| crystal | symmetry | case | functional | remark | result |
|---|---|---|---|---|---|
| wurtzite AlN | P63mc | Ca on Al's site next to Mg on Al's site, charge +1, spin 3/2, about Cs symmetry, nucleus: N with 2 Al at 1.86 to 1.87 Å, 1 Mg at 2.11 Å and 1 Ca at 2.20 Å, with the most spin | PBEsol on HSE06 geometries | a state with opposed spins is lower; the ground state is unsure | a_iso(¹⁴N) 4.18 MHz; ¹⁴N anisotropic hyperfine constant b (A∥ = a + 2b) 7.77 MHz; e²Qq/h (¹⁴N) 3.59 MHz; integrated spin magnetization in the atom's Voronoi volume 0.602 electrons |
| h-BN | P63/mmc | Si on B's site next to a vacancy of N, at the measured lattice, charge +1, spin 1/2, about C2 symmetry, nucleus: N with 3 B at 1.41 to 1.45 Å, 1.41 Å from the atom with the most spin, mean of 2 alike | DD-PBE0 on HSE06 geometries | - | a_iso(¹⁴N) 13.6 MHz; ¹⁴N anisotropic hyperfine constant b (A∥ = a + 2b) 2.45 MHz; e²Qq/h (¹⁴N) -0.30 MHz; integrated spin magnetization in the atom's Voronoi volume 0.030 electrons |
| GaN | - | Li–Ca complex (Li_i–Ca_Ga), charge +1, spin 1/2, about Cs symmetry, nucleus: N with 4 Ga at 1.92 to 1.95 Å, 2.81 Å from the atom with the most spin, mean of 2 alike | r2SCAN on HSE06 geometries | in a test radical the isotropic part was over 25% off the all-electron value | a_iso(¹⁴N) 5.37 MHz; ¹⁴N anisotropic hyperfine constant b (A∥ = a + 2b) 3.88 MHz |